First-principles data

According to r2SCAN, a (10-10)-oriented hexagonal TiTa4MoAs6 surface in P-6m2 has a surface formation energy of 2.03 J m⁻².
At the r2SCAN+rVV10 level, the (114) surface of AgCuHgGeTe4 in I-4 shows a surface formation energy of 0.46 J m⁻².